Computed values

hexagonal Li3Sb(11-20) [P6_3/mmc, #194], slab thickness = 9.1 Å by HSE06@PBE => EA 3.10 eV; vs measured: Li3Sb (hexagonal, P63/mmc): electron affinity = 2.9 eV (n-type photocathode)
tetragonal YLuN2(110) [P4/mmm, #123], slab thickness = 4.7 Å by PET-OMat-S (machine-learned potential) => γ_surf 1.01 J/m^2
HfTiS2Se2 [Pm] by PBE+D3(BJ) => E_form -1.38 eV/atom
ordered Cd0.5Hg0.5Br2, freestanding sheet by DFT-PBEsol => EA 4.89 eV